Calculated properties

When single Ni atom on freestanding monolayer 1H-MoSe2 with an O_Se substitutional defect in the upper face is calculated with HSE06+rVV10 on r²SCAN+rVV10 geometries (remark: the same calculation in r2SCAN+rVV10 missed its lab check), the binding strength at the deepest site, measured from the isolated atom (positive if bound) is 1.97 eV and the ΔE_min (ref. adatom on pristine sheet) is 0.01 eV.

We ran rev-vdW-DF2 on r²SCAN+rVV10 geometries on one Sb atom on free-standing monolayer 1T-HfSe2 with two Se vacancies, one in each face and as close as they can be (remark: the same calculation in r2SCAN+rVV10 missed its lab check; may not be converged; the empty opening is metastable) and found that its binding strength at the deepest site, measured from the isolated atom (positive if bound) is 4.26 eV, its saddle-point energy for passing through, measured from the free-atom limit is -2.87 eV, its ΔE_min (ref. adatom on pristine sheet) is -3.47 eV and its ΔETS for passing through the sheet (ref. adatom on pristine sheet) is -2.08 eV.

We ran RPBE on rescaled r²SCAN geometries on the O_i–P_Cu defect pair in copper (space group Fm-3m, no. 225) (supercell size: 108 sites) (remark: not checked against measurements) and found that its Eb of the most stable configuration found (Eb > 0 for attraction) is 0.555 eV.

When one Na atom on free-standing monolayer h-BN with a single B vacancy, at 4% biaxial tension is calculated with rev-vdW-DF2 on r²SCAN+rVV10 geometries (remark: the same calculation in r2SCAN+rVV10 missed its lab check), the binding strength at the deepest site, measured from the isolated atom (positive if bound) is 4.12 eV, the saddle-point energy for passing through, measured from the free-atom limit is -1.82 eV, the ΔE_min (ref. adatom on pristine sheet) is -3.96 eV and the ΔETS for passing through the sheet (ref. adatom on pristine sheet) is -1.67 eV.

We ran rev-vdW-DF2 on r²SCAN+rVV10 geometries on one Ni atom on free-standing pristine monolayer 1T-HfSe2 (remark: the same calculation in r2SCAN+rVV10 missed its lab check) and found that its binding strength at the deepest site, measured from the isolated atom (positive if bound) is 4.26 eV.

When one potassium atom on an unsupported 1T-TiS2 monolayer with two sulfur vacancies, one on each side, at the closest possible distance is calculated with HSE06+rVV10 on r²SCAN+rVV10 geometries (remark: the same calculation in r2SCAN+rVV10 missed its lab check; the empty opening is metastable; a site away from the opening is lower), the binding strength at the deepest site, measured from the isolated atom (positive if bound) is 3.16 eV and the ΔE_min (ref. adatom on pristine sheet) is 0.01 eV.

When isolated Ni atom on a suspended pristine 1T-PtSe2 monolayer is calculated with rev-vdW-DF2 on r²SCAN+rVV10 geometries (remark: the same calculation in r2SCAN+rVV10 missed its lab check), the binding strength at the deepest site, measured from the isolated atom (positive if bound) is 2.85 eV.

We ran HSE06+rVV10 on r²SCAN+rVV10 geometries on Mo single atom + V_S(top) in free-standing GaS monolayer (remark: the same calculation in r2SCAN+rVV10 missed its lab check) and found that its binding strength at the deepest site, measured from the isolated atom (positive if bound) is 4.77 eV, its saddle-point energy for passing through, measured from the free-atom limit is -0.45 eV, its ΔE_min (ref. adatom on pristine sheet) is -4.19 eV and its ΔETS for passing through the sheet (ref. adatom on pristine sheet) is 0.13 eV.

We ran rev-vdW-DF2 on r²SCAN+rVV10 geometries on one W atom on substrate-free monolayer 1H-MoS2 with a Mo-centred vacancy complex that includes all six S neighbours, three from each face (remark: the same calculation in r2SCAN+rVV10 missed its lab check; includes a lasting relaxation of the sheet; the empty opening is metastable; a lower state that displaces an atom of the sheet isn't counted) and found that its binding strength at the deepest site, measured from the isolated atom (positive if bound) is 9.26 eV and its ΔE_min (ref. adatom on pristine sheet) is -7.12 eV.

When one Hf atom on a free-standing 1H-WS2 sheet with an isolated W vacancy is calculated with rev-vdW-DF2 on r²SCAN+rVV10 geometries (remark: the same calculation in r2SCAN+rVV10 missed its lab check), the binding strength at the deepest site, measured from the isolated atom (positive if bound) is 13.38 eV and the ΔE_min (ref. adatom on pristine sheet) is -11.36 eV.

When Ca on free-standing graphene with an O_4 divacancy (O substituting rim carbons) is calculated with rev-vdW-DF2 on r²SCAN+rVV10 geometries (remark: the same calculation in r2SCAN+rVV10 missed its lab check), the binding strength at the deepest site, measured from the isolated atom (positive if bound) is 2.60 eV, the saddle-point energy for passing through, measured from the free-atom limit is -0.94 eV, the ΔE_min (ref. adatom on pristine sheet) is -1.68 eV and the ΔETS for passing through the sheet (ref. adatom on pristine sheet) is -0.03 eV.

We ran RPBE on rescaled r²SCAN geometries on a pair of Pt atoms, each substituting for Ni, in nickel monosilicide (space group Pnma, no. 62) (MnP prototype, 96-site cell, d_pair = 2.74 Å, d_sites = 2.65 Å, 3 host atoms neighboring both defects) (remark: not checked against measurements) and found that its binding energy (positive for attraction) is -0.042 eV.

We ran HSE06+rVV10 on r²SCAN+rVV10 geometries on one Cr atom on free-standing monolayer h-BN with a single B vacancy, at 4% biaxial tension (remark: the same calculation in r2SCAN+rVV10 missed its lab check) and found that its binding strength at the deepest site, measured from the isolated atom (positive if bound) is 9.17 eV, its saddle-point energy for passing through, measured from the free-atom limit is -8.54 eV, its ΔE_min (ref. adatom on pristine sheet) is -8.96 eV and its ΔETS for passing through the sheet (ref. adatom on pristine sheet) is -8.32 eV.

When single Ti atom on freestanding 1H-phase MoTe2 monolayer with two Te vacancies on opposite faces at nearest sites is calculated with RPBE on r²SCAN+rVV10 geometries (remark: the same calculation in r2SCAN+rVV10 missed its lab check), the binding strength at the deepest site, measured from the isolated atom (positive if bound) is 4.45 eV, the saddle-point energy for passing through, measured from the free-atom limit is -3.41 eV, the ΔE_min (ref. adatom on pristine sheet) is -3.01 eV and the ΔETS for passing through the sheet (ref. adatom on pristine sheet) is -1.98 eV.

When a single Al atom on free-standing graphene with a four-atom hole made by removing one C and the three atoms bonded to it, whose 6 rim atoms each carry one H is calculated with RPBE on r²SCAN+rVV10 geometries (remark: the same calculation in r2SCAN+rVV10 missed its lab check), the binding strength at the deepest site, measured from the isolated atom (positive if bound) is 1.55 eV, the saddle-point energy for passing through, measured from the free-atom limit is -0.26 eV, the ΔE_min (ref. adatom on pristine sheet) is -0.90 eV and the ΔETS for passing through the sheet (ref. adatom on pristine sheet) is 0.38 eV.

When a single Mg adatom on suspended graphene with a Stone–Wales (55-77) defect is calculated with RPBE on r²SCAN+rVV10 geometries (remark: the same calculation in r2SCAN+rVV10 missed its lab check), the binding strength at the deepest site, measured from the isolated atom (positive if bound) is -0.46 eV, the saddle-point energy for passing through, measured from the free-atom limit is 5.44 eV, the ΔE_min (ref. adatom on pristine sheet) is 0.41 eV and the ΔETS for passing through the sheet (ref. adatom on pristine sheet) is 5.38 eV.

When single Cd atom on freestanding 1H-WS2 monolayer with one S vacancy in the top S layer is calculated with rev-vdW-DF2 on r²SCAN+rVV10 geometries (remark: the same calculation in r2SCAN+rVV10 missed its lab check), the binding strength at the deepest site, measured from the isolated atom (positive if bound) is -0.18 eV, the saddle-point energy for passing through, measured from the free-atom limit is 6.90 eV, the ΔE_min (ref. adatom on pristine sheet) is 0.35 eV and the ΔETS for passing through the sheet (ref. adatom on pristine sheet) is 7.06 eV.

When single Ca atom on freestanding 1H-phase WS2 monolayer with two S vacancies on opposite faces at nearest sites is calculated with rev-vdW-DF2 on r²SCAN+rVV10 geometries (remark: the same calculation in r2SCAN+rVV10 missed its lab check), the binding strength at the deepest site, measured from the isolated atom (positive if bound) is 2.95 eV, the saddle-point energy for passing through, measured from the free-atom limit is 4.12 eV, the ΔE_min (ref. adatom on pristine sheet) is -2.09 eV and the ΔETS for passing through the sheet (ref. adatom on pristine sheet) is 4.98 eV.

When isolated Mn atom on a suspended pristine 1T-TiS2 monolayer is calculated with r²SCAN+rVV10 (remark: this method missed its lab check), the binding strength at the deepest site, measured from the isolated atom (positive if bound) is 3.55 eV, the saddle-point energy for passing through, measured from the free-atom limit is -1.19 eV, the formation energy at the most stable site, referenced to bulk Mn is -0.10 eV and the energy of the penetration transition state referenced to bulk Mn is 2.27 eV.

When one Li atom on free-standing monolayer 1H-TaS2 with one Ta vacancy is calculated with RPBE on rev-vdW-DF2 geometries (remark: the same calculation in r2SCAN+rVV10 missed its lab check), the binding strength at the deepest site, measured from the isolated atom (positive if bound) is 3.96 eV, the saddle-point energy for passing through, measured from the free-atom limit is -3.26 eV, the ΔE_min (ref. adatom on pristine sheet) is -0.69 eV and the ΔETS for passing through the sheet (ref. adatom on pristine sheet) is 0.00 eV.

We ran r²SCAN+rVV10 on 1T-HfS2 monolayer, free-standing, with one top-side S point vacancy and one Ni atom (remark: this method missed its lab check) and found that its binding strength at the deepest site, measured from the isolated atom (positive if bound) is 4.61 eV, its saddle-point energy for passing through, measured from the free-atom limit is -2.98 eV, its formation energy at the most stable site, referenced to bulk Ni is 0.23 eV, its energy of the penetration transition state referenced to bulk Ni is 1.86 eV, its ΔE_min (ref. adatom on pristine sheet) is -0.39 eV and its ΔETS for passing through the sheet (ref. adatom on pristine sheet) is 1.24 eV.

When one K atom on free-standing monolayer 1H-TaS2 with two S vacancies, one in each face and as close as they can be is calculated with RPBE on rev-vdW-DF2 geometries (remark: the same calculation in r2SCAN+rVV10 missed its lab check; a lower state that displaces an atom of the sheet isn't counted), the binding strength at the deepest site, measured from the isolated atom (positive if bound) is 2.79 eV and the ΔE_min (ref. adatom on pristine sheet) is 0.21 eV.

When one W atom on free-standing monolayer h-BN with a six-atom hole (one ring) is calculated with RPBE on r²SCAN+rVV10 geometries (remark: the same calculation in r2SCAN+rVV10 missed its lab check), the binding strength at the deepest site, measured from the isolated atom (positive if bound) is 6.37 eV and the ΔE_min (ref. adatom on pristine sheet) is -6.48 eV.

We ran r²SCAN+rVV10 on one Ti atom on free-standing monolayer 1H-WS2 with two S vacancies, one in each face and as close as they can be (remark: this method missed its lab check) and found that its binding strength at the deepest site, measured from the isolated atom (positive if bound) is 4.42 eV, its saddle-point energy for passing through, measured from the free-atom limit is -0.04 eV, its formation energy at the most stable site, referenced to bulk Ti is 0.46 eV, its energy of the penetration transition state referenced to bulk Ti is 4.83 eV, its ΔE_min (ref. adatom on pristine sheet) is -2.54 eV and its ΔETS for passing through the sheet (ref. adatom on pristine sheet) is 1.83 eV.